DFT results

| Formula | Case | Method | Remark | Bader charge of Hf (with the core hole, counting its charge) [e] |
|---|---|---|---|---|
| fluorinated monoclinic HfO₂(1̄11) surface (18.3 F/nm²) | surface Hf atom (bonded to 4 F and 4 O; 2.2 Å below the adsorbate-free surface's top heavy atom) beside reacted AlMe3 (split into CH3Al (on F) and C2H6 (with no bond to the surface)), adsorbed at a surface density of 0.76 × 10¹⁴ per cm² | r²SCAN on r²SCAN+rVV10 geometries | the surface is metastable, as it has a lower form; other products may be lower; less sure, as electrons probably drifted into a level that the hole pulls down | 2.90 |